When Cu4Cd2TiSnSe4Te4 (space group Amm2) is calculated with DFT-r2SCAN (remark: doubtful), the hole effective mass (harmonic mean over directions) is 0.373 m_e.
We ran MS-PBEl on a two-dimensional (2D) nanosheet of LaH2I (space group P-3m1) (layer count 1) and found that its hole effective mass (harmonic mean over directions) is 3.148 m_e.
We ran DFT-PBEsol on Cs2AgAuCl4F2 (space group Fmmm) (remark: doubtful: two programs disagree under PBEsol) and found that its hole effective mass (harmonic mean over directions) is 0.344 m_e.
We ran DFT (LDA) on a two-dimensional (2D) nanosheet of Pb2CdO2I2 (space group C2/m) (layer count 1) (remark: doubtful) and found that its hole effective mass (harmonic mean over directions) is 0.468 m_e.
When ScCuOS (space group P4/nmm) is calculated with r²SCAN-L, the hole effective mass (harmonic mean over directions) is 0.873 m_e.
We ran DFT-r2SCAN on Cd2Mg5ZnTe8 (space group Amm2) and found that its hole effective mass (harmonic mean over directions) is 0.367 m_e and its mixing energy relative to CdZn3Te4 and CdMg3Te4 in the Pmm2 structure is 5.091 meV per atom.
We ran DFT-r2SCAN on InGa4BP6 (space group Cm) and found that its hole effective mass (harmonic mean over directions) is 0.236 m_e.
We ran DFT-r2SCAN on Ba3SrPo4 (space group Pm-3m) and found that its hole effective mass (harmonic mean over directions) is 0.331 m_e, its isotropic shear modulus μ (Hill approximation) is 16.83 GPa, its Hill Young's modulus EH is 42.19 GPa, its mixing energy relative to BaPo and SrPo in the Fm-3m structure is 14.45 meV per atom, its VRH Poisson's ratio is 0.253 and its polycrystalline longitudinal elastic wave velocity vl is 2.880 km/s.
We ran DFT-r2SCAN on Rb2CdSnTe4 (space group I-42m) and found that its hole effective mass (harmonic mean over directions) is 0.758 m_e.
When a two-dimensional (2D) nanosheet of BiSbSeTe2 (space group R-3m) (number of layers: 3) is calculated with r²SCAN+D3(BJ) (remark: doubtful), the hole effective mass (harmonic mean over directions) is 1.449 m_e.
We ran DFT-HSE06 on Al2InAs3 (space group Cmc21) and found that its hole effective mass (harmonic mean over directions) is 0.259 m_e, its isotropic shear modulus μ (Hill approximation) is 38.20 GPa, its Hill Young's modulus EH is 96.89 GPa, its mixing energy relative to InAs and AlAs in the P63mc structure is -0.160 meV per atom, its VRH Poisson's ratio is 0.268 and its empirically estimated Vickers hardness is 5.768 GPa.
When Y4Ag4Se3STe4 (space group Cm) is calculated with DFT-r2SCAN, the hole effective mass (harmonic mean over directions) is 0.812 m_e and the mixing energy relative to YAgSeTe and YAgSTe in the R-3m structure is 3.384 meV per atom.
When LiN3 (space group C2/m) is calculated with DFT-r2SCAN (remark: doubtful), the hole effective mass (harmonic mean over directions) is 1.861 m_e.
When In2GaAlTe4 (space group C2) is calculated with r²SCAN+rVV10+SOC (remark: doubtful), the hole effective mass (harmonic mean over directions) is 0.642 m_e.
We ran DFT-PBEsol on KNa2YCl6 (space group R-3) (remark: doubtful) and found that its hole effective mass (harmonic mean over directions) is 6.600 m_e.
We ran DFT (LDA) on CaP4 (space group P21/c) and found that its hole effective mass (harmonic mean over directions) is 0.519 m_e.
We ran MS-B86bl on Sb4AsPTeS3 (space group Cm) (remark: doubtful: the gap is so narrow that the bands may be inverted) and found that its hole effective mass (harmonic mean over directions) is 0.167 m_e.
When Li2CdSiTe2Se2 (space group C2) is calculated with DFT (LDA), the hole effective mass (harmonic mean over directions) is 1.192 m_e, the isotropic shear modulus μ (Hill approximation) is 13.20 GPa, the Hill Young's modulus EH is 35.40 GPa, the highest phonon frequency at q = 0 for the cell used in the calculation is 428.4 cm^-1, the mixing energy relative to Li2CdSiSe4 and Li2CdSiTe4 in the I-42m structure is 2.633 meV per atom and the VRH Poisson's ratio is 0.341.
We ran DFT-HSE06 on PbSn5Te6 (space group C2/m) (remark: doubtful) and found that its hole effective mass (harmonic mean over directions) is 0.052 m_e.
We ran DFT-PBEsol on MgCd3Se4 (space group P-43m) and found that its hole effective mass (harmonic mean over directions) is 0.242 m_e, its isotropic shear modulus μ (Hill approximation) is 15.39 GPa, its Hill Young's modulus EH is 41.95 GPa, its elastic constant C11 is 62.98 GPa, its elastic constant C12 is 45.32 GPa and its elastic constant C44 is 22.31 GPa.
When NaSnF2Cl (space group P21/m) is calculated with DFT-r2SCAN (remark: doubtful), the hole effective mass (harmonic mean over directions) is 1.556 m_e.
When LaCrF6 (space group Fm-3m) is calculated with DFT-r2SCAN (remark: doubtful), the hole effective mass (harmonic mean over directions) is 8.626 m_e.
We ran DFT-r2SCAN on NaBaHgBi (space group F-43m) and found that its hole effective mass (harmonic mean over directions) is 1.399 m_e.
We ran r²SCAN-L on Zn3Si2GeP6 (space group C2) and found that its hole effective mass (harmonic mean over directions) is 0.277 m_e.